DFT results

| Compound | Case | Theory | Remark | Entropy change from crystal to vapour at 298 K and a pressure of 1 bar [J/(mol K)] |
|---|---|---|---|---|
| solid C6H18AsCl2NSi2 (SMILES C[Si](C)(C)N([As](Cl)Cl)[Si](C)(C)C) | molecular crystal, SG P$\bar{1}$, 2 f.u./primitive cell | rev-vdW-DF2 | this method missed its lab check on differences between like compounds; probably too high, as the crystal has no thermal expansion or disorder | 207 |